First-principles data

We ran LAK on r²SCAN geometries on an O atom (bonded to 2 Ga and 1 Zn; 3.12 Å from the defect) at an O vacancy (charge 0; the missing O was bonded to 2 In, 1 Ga and 1 Zn; nearest metals Zn at 1.8 Å, In at 1.9 Å, In at 2.7 Å, Ga at 3.3 Å and Ga at 3.5 Å) in InGaZnO₄ (amorphous, quench rate = 270 K/ps) (remark: such values missed their lab check; a learned potential made the glass; includes a lasting rearrangement of the glass) and found that its ¹⁷O quadrupolar coupling constant C_Q is 4.93 MHz. When an O atom (bonded to 3 In and 1 Zn; 2.63 Å from the defect) at an O vacancy (charge 0; the missing O was bonded to 4 In; nearest metals In at 1.9 Å, In at 2.1 Å, In at 2.2 Å, In at 2.4 Å and Zn at 3.5 Å) in amorphous In-Zn oxide (In:Zn = 1:1) is calculated with HSE06 on r²SCAN geometries (remark: such values missed their lab check; a learned potential made the glass; it may ionize in a larger cell), the ¹⁷O quadrupolar coupling constant C_Q is 2.72 MHz.